Computed values

formula; space group; system; functional; remark; result
orthorhombic AgGaTeSe; I212121; at 300 K; r2SCAN+rVV10; -; "upper cut-off frequency enclosing 50% of the integrated spectral thermal conductivity κ(ω) for 100 nm grains 38 cm⁻¹; upper cut-off frequency enclosing 90% of the integrated spectral thermal conductivity κ(ω) for 100 nm grains 98 cm⁻¹"
Li2Ti3O7; P21/m; -; DFT-r2SCAN; -; "αe 4.36; conduction-band polaron binding energy 406 meV; average LO phonon energy 89 meV"
triclinic Cu2WO4; P-1; p-type conduction; r2SCAN+SOC; "The undoped crystal's own electrons and holes change the coefficient by 10 μV/K or more up to 10¹⁹ per cm³ at 900 K, and the second set's often at heavier doping and lower temperature too. Those values, of which some even have their sign reversed, hang on the gap, and on giving electrons and holes the same relaxation time. r2SCAN usually makes a gap too narrow. HSE06 gives these bands a gap of 2.29 eV; The holes are so heavy that they may hop rather than move in bands, which the calculation assumes"; "S at carrier concentration 1e+18 cm⁻³ and T = 600 K 770 uV/K; S at carrier concentration 1e+19 cm⁻³ and T = 600 K 572 uV/K; S at carrier concentration 1e+20 cm⁻³ and T = 600 K 373 uV/K; S at carrier concentration 1e+21 cm⁻³ and T = 600 K 173 uV/K"
orthorhombic Tb2S3; Pnma; at 300 K; DFT-r2SCAN; -; "lattice contribution to the thermal conductivity 2.6 W/m-K; κL (isotopically pure) 2.6 W/m-K; lattice contribution to the thermal conductivity with 100 nm grains 2.0 W/m-K; thermal diffusivity due to phonons 1.5 mm²/s; CV per unit volume 1.76 MJ/(m³ K); heat-capacity-weighted anharmonic linewidth-to-frequency ratio in percent 2.2"
orthorhombic BaSi2; -; -; HSE06+SOC; -; "intrinsic electrical conductivity divided by the relaxation time at 600 K 2.8e-05 ×10¹⁸ per Ω m s; intrinsic electrical conductivity divided by the relaxation time at 900 K 0.0033 ×10¹⁸ per Ω m s"
tetragonal Ca4Bi2Te; I-42d; -; r2SCAN+rVV10; -; "Ca RMS displacement per axis at 298 K 0.114 Å; Bi RMS displacement per axis at 298 K 0.099 Å; Te RMS displacement per axis at 298 K 0.107 Å"
LaMo3(BO3)4; R32; -; r2SCAN+U; -; "La RMS displacement per axis at 0 K 0.036 Å; Mo RMS displacement per axis at 0 K 0.033 Å; B RMS displacement per axis at 0 K 0.052 Å; O RMS displacement per axis at 0 K 0.059 Å"
TiO; P-62m; -; r2SCAN+U; -; "sum of the 0 K compliance matrix elements S11 and S12 2.48 1/TPa; S13 at 0 K -0.64 1/TPa; S33 at 0 K 3.12 1/TPa"
trigonal K2PdF6; P-3m1; at 300 K; DFT-r2SCAN; -; "cubic anharmonic force as a percentage of the harmonic force at classical thermal displacements 18; percentage contribution of four-phonon processes to the scattering of heat-carrying phonons 25; percentage contribution of tunneling to thermal conductivity 18"
monoclinic Cu2MnSnTe2Se2; C2; -; r2SCAN+rVV10; may be too low, without LO-TO splitting; maximum phonon wavenumber 234 cm⁻¹
orthorhombic Mn2(HPO3)F2; Pnma; at 300 K; r2SCAN+U; -; "cutoff frequency for 50% of the phonon heat transport 56 cm⁻¹; cutoff frequency for 90% of the phonon heat transport 163 cm⁻¹"
GdP5; P21/m; -; DFT-r2SCAN; -; "average on-site harmonic force constant for gadolinium 123 N/m; average on-site harmonic force constant for phosphorus 198 N/m"
tetragonal Nb5Ge3; -; -; DFT-r2SCAN; -; "average on-site harmonic force constant for niobium 198 N/m; average on-site harmonic force constant for germanium 211 N/m"
orthorhombic GeS; -; at 600 K; r2SCAN+rVV10; -; "cubic anharmonic force as a percentage of the harmonic force at classical thermal displacements 25; percentage contribution of four-phonon processes to the scattering of heat-carrying phonons 15; percentage contribution of tunneling to thermal conductivity 8"
PdGa; P213; electrons; HSE06+SOC; -; "S at carrier concentration 1e+18 cm⁻³ and T = 600 K 16 uV/K; S at carrier concentration 1e+19 cm⁻³ and T = 600 K 16 uV/K; S at carrier concentration 1e+20 cm⁻³ and T = 600 K 16 uV/K; S at carrier concentration 1e+21 cm⁻³ and T = 600 K 15 uV/K"
Mg2MnCr3S8; R-3m; -; DFT-r2SCAN; without LO-TO splitting; highest-frequency Γ mode without LO–TO splitting 379 cm⁻¹
rhombohedral Ca3ScRhO6; R-3c; at 300 K; DFT-r2SCAN; -; "κL along a in a single 100 nm grain 3.1 W/m-K; phonon thermal conductivity in the b direction inside one 100 nm grain 3.1 W/m-K; c-axis lattice thermal conductivity of a single 100 nm grain 6.2 W/m-K"
CdBeSe2; I-42d; at 600 K; DFT-r2SCAN; -; "heat-carrier mean free path (median) 70 nm; median group velocity vg of the heat carriers 2.2 km s⁻¹; median phonon lifetime (heat-carrying modes) 31 ps"
orthorhombic YScSe3; Pnma; at 300 K; DFT-r2SCAN; -; "κL along a 1.9 W/m-K; κph ∥ b 1.6 W/m-K; κL along c 1.5 W/m-K"
triclinic CoSnF4; P-1; -; r2SCAN+U and HSE06; -; maximum polar-mode LO frequency ωLO 514 cm⁻¹
La4Al2O9; P21/c; -; DFT-r2SCAN; without LO-TO splitting; highest-frequency Γ mode without LO–TO splitting 871 cm⁻¹
monoclinic Li2SeO4·H2O; P21; -; DFT-r2SCAN; without LO-TO splitting; highest-frequency Γ mode without LO–TO splitting 3653 cm⁻¹
triclinic TlPTeO5; P-1; at 300 K; DFT-r2SCAN; -; "cubic anharmonic force as a percentage of the harmonic force at classical thermal displacements 13; percentage contribution of four-phonon processes to the scattering of heat-carrying phonons 20; percentage contribution of tunneling to thermal conductivity 23"
C6H6CaCl2N2O; Pc; -; r2SCAN and r2SCAN+rVV10; signs depend on the cell's orientation; "r33 Pockels coefficient -1.35 pm/V; r62 Pockels coefficient -0.61 pm/V; r31 Pockels coefficient 0.30 pm/V; r53 Pockels coefficient 0.29 pm/V; r42 Pockels coefficient 0.13 pm/V; r51 Pockels coefficient -0.11 pm/V"
monoclinic GeAsTe3; P21/m; -; r2SCAN+rVV10; -; "root mean square displacement (RMSD) of Ge along the crystallographic a axis at 298 K 0.140 Å; rms displacement of Ge along the b axis at 298 K 0.125 Å; u_rms,∥c(Ge, 298 K) 0.145 Å; root mean square displacement (RMSD) of As along the crystallographic a axis at 298 K 0.154 Å; rms displacement of As along the b axis at 298 K 0.130 Å; u_rms,∥c(As, 298 K) 0.140 Å"
monoclinic Mg2CdTe3; Cc; at 300 K; r2SCAN+rVV10; -; "upper cut-off frequency enclosing 50% of the integrated spectral thermal conductivity κ(ω) for 100 nm grains 34 cm⁻¹; upper cut-off frequency enclosing 90% of the integrated spectral thermal conductivity κ(ω) for 100 nm grains 82 cm⁻¹"
trigonal CsKNaSb; P-3m1; -; r2SCAN+rVV10; -; cv at 298 K 0.309 J g⁻¹ K⁻¹
hexagonal LaRh3Si2; P6/mmm; p-type conduction; r2SCAN+SOC; The undoped crystal's own electrons and holes change the coefficient by 10 μV/K or more up to 10²¹ per cm³ at 300 K, up to 10²¹ at 600 K and up to 10²¹ at 900 K, and the second set's often at heavier doping and lower temperature too. Those values, of which some even have their sign reversed, hang on the overlap, and on giving electrons and holes the same relaxation time; "largest ratio of power factor to scattering time at 300 K 0.31 ×10¹⁰ W/(m K² s); largest ratio of power factor to scattering time at 600 K 0.19 ×10¹⁰ W/(m K² s)"
zinc-blende GaN; F-43m; at 600 K; DFT-r2SCAN; -; "cubic anharmonic force as a percentage of the harmonic force at classical thermal displacements 21; percentage contribution of four-phonon processes to the scattering of heat-carrying phonons 18; percentage contribution of tunneling to thermal conductivity 1"
rhombohedral Cs3Ho2Br9; R-3c; -; r2SCAN+rVV10; -; "Ho–Br nearest-neighbor distance 2.68 Å; Cs–Br nearest-neighbor distance 3.82 Å"
YF3; P63/m; electrons; r2SCAN+SOC; -; "S at carrier concentration 1e+18 cm⁻³ and T = 600 K -691 uV/K; S at carrier concentration 1e+19 cm⁻³ and T = 600 K -493 uV/K; S at carrier concentration 1e+20 cm⁻³ and T = 600 K -300 uV/K; S at carrier concentration 1e+21 cm⁻³ and T = 600 K -149 uV/K"
monoclinic Cr2ZrS4; C2/m; at 600 K; DFT-r2SCAN; "metallic, and in good metals electrons carry most of the heat; the lattice part leaves out scattering by electrons, so may be too high"; "lattice contribution to the thermal conductivity 2.3 W/m-K; κL (isotopically pure) 2.3 W/m-K; lattice contribution to the thermal conductivity with 100 nm grains 1.8 W/m-K; thermal diffusivity due to phonons 1.1 mm²/s; CV per unit volume 2.17 MJ/(m³ K); heat-capacity-weighted anharmonic linewidth-to-frequency ratio in percent 4.1"